First-principles data

TASK run on RbLiGa2S4 (space group I-4), +2% biaxial strain in the (100) plane finished: computed smallest valence-to-conduction band gap at the same k-point = 3.838 eV
HISS run on Sn3Ni2Cu4Sb3 (space group R32), biaxially strained by +2% in the (11-20) plane finished: N(E) within ~0.4 eV of EF = 0.313 states/eV per atom, direction-averaged in-plane stress σip (positive for tension) = 2.135 GPa
r2SCAN run on K2PbHfTe4 (space group P2/m), at 0.5 GPa finished: lowest zone-center optical phonon frequency (negative if imaginary) = 38.21 cm⁻¹
PET-OMat-S (machine-learned potential) run on CaY2Ru (space group P4/mmm) finished: bulk modulus B0 = 42 GPa
LDA run on NaRbSeO4 (space group I-4) (remark: doubtful: it includes the strain energy of another functional's geometry) finished: ΔEf = -1.53 eV per atom
PBEsol run on Fe3Co2 (space group C2/m), biaxially strained by +1.2% in the (001) plane (remark: without LO-TO splitting) finished: highest phonon wavenumber at q = 0 (without LO–TO splitting) = 292 cm⁻¹
HSE06 run on Ti3SiC (space group Pm-3m), keeping the Ti3GaC lattice finished: N(E) within ~0.2 eV of EF = 0.670 states/eV per atom
PBEsol run on AgAsSnS4 (space group Imma) (remark: without LO-TO splitting) finished: highest phonon wavenumber at q = 0 (without LO–TO splitting) = 337 cm⁻¹
AM05 run on In4AsN2P (space group Cm) (remark: doubtful: it includes the strain energy of another functional's geometry) finished: mixing energy relative to In4N3P and In4As3P in the Cm structure = 87.92 meV/atom
LDA run on Sc2ZnSeS3 (space group Cm) finished: mean atomic volume = 23.7 Å³/atom
r2SCAN run on CsGaSe2 (space group C2/c) (remark: doubtful) finished: me* = 0.69 mₑ
HSE03 run on V4InGaC2 (space group P-6m2) finished: computed electronic band gap = 0.00 eV
r2SCAN+D3(BJ) run on Mo2SSe2Te (space group Pm), +1% biaxial strain in the (001) plane finished: computed smallest valence-to-conduction band gap at the same k-point = 1.361 eV
PET-OMAD-S (machine-learned potential) run on W2Hf3 (space group R-3m) finished: arithmetic mean of the Voigt and Reuss shear moduli = 48.26 GPa, VRH Young's modulus = 129.8 GPa, elastic stiffness coefficient c11 = 213.7 GPa, elastic stiffness coefficient c12 = 128.0 GPa, elastic stiffness coefficient c13 = 85.98 GPa, elastic stiffness coefficient c33 = 231.1 GPa
PET-OMat-S (machine-learned potential) run on AlGa2In3P6 (space group P-4m2) finished: elastic stiffness coefficient c44 = 48.67 GPa, polycrystalline Poisson's ratio ν (Hill average) = 0.269, Vickers hardness HV from an empirical formula = 5.653 GPa, longitudinal sound speed in the polycrystalline material = 5.371 km s⁻¹, aggregate shear-wave velocity VS = 3.022 km s⁻¹, θD from the mean sound velocity = 349.4 K
r2SCAN run on BaZrN2 (space group P4/nmm), at 16 GPa finished: mean atomic volume = 16.2 Å³/atom